Calculated properties

Li60Ta11AsO60 (C2/m) was studied in HSE06, where its calculated band gap equals 5.4 eV.
Within derived from HSE06, and from the study of doping limits (r²SCAN+rVV10, against HSE06's band edges), rhombohedral NdH2Cl (R-3m) is found to have a span between the two doping limits of 1.81 eV.
Within r²SCAN+U, orthorhombic MnTm2Ge4O12 (Cmme) (remark: 4f moments left out; the magnetic order is undecided) is found to have a largest atomic moment of 4.22 μB, a magnetisation of 0.00 T and a lead of parallel spins over the best other order of 0.0 meV per magnetic atom.
orthorhombic ZnCd2Te2Se (Cmc2_1) was studied in r²SCAN+rVV10 (remark: no self-trapped carrier was found), where its hole self-trapping energy equals 0.00 eV.